a 4-atom Zn cluster on α-cristobalite SiO2(101) with 4.9 F per nm², lowest form found, unreacted with the surface by rev-vdW-DF2 (remark: the same calculation in r2SCAN+rVV10 missed its lab check) → binding energy per atom against isolated adatoms (positive if bound) 0.12 eV, energy to detach one atom as an isolated adatom 0.40 eV, energy per atom relative to the bulk metal 0.87 eV, binding energy per atom against free atoms (positive if bound) 0.23 eV, energy to split into adsorbed clusters of 2 and 2 atoms 0.48 eV
Cu substituting for Ni at the (111) twin boundary in MnP-type NiSi, one solute atom per 1.14 nm² by r²SCAN (remark: not checked against measurements) → segregation energy from a substitutional site in bulk NiSi (negative if bound) (most stable site) -0.54 eV
hydrogen-terminated silicon (100)-(2×1) with one hydrogen atom at each end of every dimer, band of the antisymmetric C-H stretch of CH3 bonded to O (4 modes per cell) at the reacting site after the step Si-H* + SiPh(OMe)3 → Si-SiPh(OMe)2* + MeOH, in-plane cell area of 1.2 nm² by GGA-PBEsol (remark: the product may have lower forms) → mean length of the stretching bonds 1.105 Å
ReCl5 → ReCl4 + Cl (gas phase) by CCSD(T)//ωB97X-D3(BJ) (remark: not checked against measurements) → bond dissociation energy at 0 K 2.62 eV
a-GaZnO (Ga:Zn = 1:5), O atom (bonded to 3 Zn; to 4 Zn without the defect; 2.69 Å from the defect) at an O vacancy (charge +2; the missing O was bonded to 4 Zn; nearest metals Zn at 1.9 Å, Zn at 2.0 Å, Zn at 2.3 Å, Zn at 2.4 Å and Ga at 2.9 Å) by r²SCAN (remark: such values missed their lab check; a learned potential made the glass) → quadrupole coupling C_Q of ¹⁷O 2.89 MHz, field-gradient asymmetry η 0.24
InAl3As4 in P-43m, Pd_In, alloy with ordered site occupancies by DD-RSH-CAM → distance from the Pd atom to its nearest neighbour, As (charge +1) 2.44 Å, displacement of the Pd atom from the lattice site (charge +1) 0.15 Å, distance from the Pd atom to its nearest neighbour, As (charge -1) 2.47 Å, displacement of the Pd atom from the lattice site (charge -1) 0.17 Å, distance from the Pd atom to its nearest neighbour, As (charge -2) 2.48 Å, displacement of the Pd atom from the lattice site (charge -2) 0.01 Å
surface step Si2H6* + I* → SiH3SiH2* + HI* on the Si-terminated (112) surface of tetragonal MoSi2 with 5.6 pre-adsorbed I per nm², in-plane cell area 1.24 nm² by rev-vdW-DF2 (remark: this method missed its lab check on clean surfaces' barriers; the surface itself rearranges; the layer rearranges into a higher form than its reference, and a lower one may exist; the search may have missed a lower arrangement of the layer) → activation barrier from the separately adsorbed reactants 1.32 eV, reverse activation barrier from the separately adsorbed products 0.84 eV, energy of the transition state less that on the clean surface, both relative to the gas 1.31 eV
monoclinic Ga2O3, Pt_Ga, charge 0, spin 1/2, on the Ga site with 6 O at a mean 2.00 Å, about C1 symmetry, nucleus: O with 2 Ga at 1.84 to 1.95 Å and 1 Pt at 2.02 Å, 2.02 Å from the atom with the most spin by r²SCAN on HSE06 geometries (remark: in a test radical the isotropic part was over 25% off the all-electron value) → isotropic ¹⁷O hyperfine coupling a -12.7 MHz, axial ¹⁷O hyperfine coupling b (A∥ = a + 2b) -2.90 MHz
a-InGaO (In:Ga = 1:2), O atom (bonded to 3 In at 2.05 to 2.09 Å), pristine structure from quench run 8 by r²SCAN with semicore states (remark: such values missed their lab check; a learned potential made the glass) → quadrupole coupling C_Q of ¹⁷O 5.30 MHz
the reaction Ru(dmbd)(CO)3* → Ru(CO)3* + dmbd* on Ru(10-15) precovered with 5.9 CO per nm², 1.69 nm² cell, dmbd: 2,3-dimethylbutadiene by rev-vdW-DF2 (remark: this method missed its lab check on clean surfaces' barriers; no saddle was found on the path) → energy of the proposed path's top above the adsorbed reactant 1.11 eV
reaction SiO* → O* + Si* on Si-terminated Mo3Si(110) precovered with 17.7 Si per nm², in-plane cell area 1.35 nm² by harmonic transition-state theory on rev-vdW-DF2 (remark: this method missed its lab check on clean surfaces' barriers; the barrier may be too high, as the path starts above the reactants' lowest state; the search may have missed a lower arrangement of the layer) → log10 of the reaction probability per collision from the gas (300 °C) 0.0
monoclinic ZrO2, Au_Zr, charge 0, spin 1/2, about C1 symmetry, nucleus: Zr with 7 O at 2.05 to 2.29 Å, 2.12 Å from the atom with the most spin by DD-PBE0 on HSE06 geometries (remark: this charge is never the stable one) → quadrupole coupling eQVzz/h of ⁹¹Zr -16.9 MHz, net spin on the atom (in its Voronoi cell) -0.008 electrons
bare NiAl(110), ordered monolayer of the phosphonic acid C12H27O3P (R-PO(OH)2 → RPO3H* + ½ H2, R = dodecyl), 3.46 molecules per nm², 2 per cell by BEEF-vdW on rev-vdW-DF2 geometries (remark: not checked against measurements) → reaction energy per molecule (from the uncoated surface and the gas, negative if favourable) -2.85 eV, work function of the uncoated surface 4.91 eV
H interstitial near the interface between Al2O3 and As-terminated GaAs(001), 4.4 Å into the amorphous Al2O3 from interface 1, the upper As-terminated (001) face of GaAs against Al2O3, bonded to 1 O at charge +1, bonded to 1 Al at charge -1 by r²SCAN (remark: one site in one model; shallow levels aren't counted; its depth differs with its charge) → stable charge across the gap of GaAs -1 e
reaction Rh(cod)(Cp)* → Rh(cyclo[CCHCHCHCH])(cod)* + H* on Rh(111) precovered with 7.6 O per nm², 1.57 nm² cell, cod: 1,5-cyclooctadiene by harmonic transition-state theory on rev-vdW-DF2 (remark: this method missed its lab check on clean surfaces' barriers; the layer rearranges into a higher form than its reference, and a lower one may exist; the layer has a lower arrangement that the search missed; the search may have missed a lower arrangement of the layer; may be too fast, as any rise to the separated fragments isn't counted) → log10 of the forward rate constant in s⁻¹ (200 °C) 8.3, log10 of the forward rate constant in s⁻¹ (300 °C) 9.2, log10 of the forward rate constant in s⁻¹ (400 °C) 9.8
gaseous InCl2(iPr-amd), name: dichloro(N,N'-diisopropylacetamidinato)indium by binary-encounter-Bethe (BEB) theory on G0W0 levels//ωB97X-D3(BJ) (remark: this method missed its lab check) → peak total electron-impact ionization cross section 37.1 Å²